DFT results

We ran DFT (PBE) on cubic Mg$_3$ZnO$_4$ in Pm$\bar{3}$m (remark: doubtful: it includes the strain energy of another functional's geometry) and found that its mixing enthalpy with respect to Fm$\bar{3}$m MgO and Fm$\bar{3}$m ZnO is -11.70 meV per atom. We ran DFT (PBEsol) on tetragonal YNi$_2$Si$_2$ in I4/mmm and found that its formation energy per atom is -0.93 eV per atom.